DFT results

Calculations on AgSb2Te4 [R-3m, #166] with r²SCAN+rVV10 yield a shear modulus G of 16 GPa and an E of 41 GPa.
With r²SCAN+U, we obtain for PrMn2O5 [Pbam, #55] a shear modulus G of 81 GPa and an E of 209 GPa.